We ran RPBE on a 6-atom Fe cluster on bare TiN(111), ending in Ti (lowest form found, unreacted with the surface) (remark: the same calculation in r2SCAN+rVV10 missed its lab check; the slab's magnetism may be an artefact; its magnetic state differs between methods) and found that its −E<sub>form</sub> per atom of the adsorbed cluster, relative to isolated adatoms (positive = stable) is 0.33 eV, its reaction energy for cluster(N) → cluster(N−1) + isolated adatom, all adsorbed is 0.45 eV, its formation energy per atom with respect to bulk metal is 0.31 eV, its E<sub>b</sub>/n relative to isolated gas-phase atoms (positive = bound) is 3.96 eV, its energy required to break up into separate 4- and 2-atom clusters on the surface is 0.65 eV and its energy required to break up into separate 3- and 3-atom clusters on the surface is 0.53 eV.

We ran HSE06+D3(BJ)//r2SCAN+rVV10 on a cluster of 6 copper atoms on the (101) face of α-cristobalite SiO<sub>2</sub> bearing 4.9 NH<sub>2</sub> groups per square nanometer (lowest-lying isomer found, unreacted with the support) (remark: the same calculation in r2SCAN+rVV10 missed its lab check; may include a change of the surface itself; the surface is metastable, as it has a lower form) and found that its −E<sub>form</sub> per atom of the adsorbed cluster, relative to isolated adatoms (positive = stable) is 1.33 eV, its E<sub>b</sub>/n relative to isolated gas-phase atoms (positive = bound) is 2.05 eV and its energy required to break up into separate 4- and 2-atom clusters on the surface is 1.23 eV.

We ran rev-vdW-DF2 on a 4-atom Ta cluster on CH<sub>3</sub>-terminated Si(111), with one CH<sub>3</sub> per top-layer Si atom (lowest-lying isomer found, unreacted with the support) (remark: the same calculation in r2SCAN+rVV10 missed its lab check; may include a change of the surface itself; rests on an intact structure that is metastable against reacting with the surface) and found that its −E<sub>form</sub> per atom of the adsorbed cluster, relative to isolated adatoms (positive = stable) is 4.36 eV and its reaction energy for cluster(N) → cluster(N−1) + isolated adatom, all adsorbed is 6.40 eV.